formula & space group & case & functional & remark & result \\
\hline
Al3PAs2 & I-4m2 & - & PBE+D3(BJ) & - & volume 21.9 Å³ per atom \\
ordered InTe0.5Se0.5 & - & free-standing 2D crystal & rev-vdW-DF2 & doubtful & electron affinity 4.77 eV \\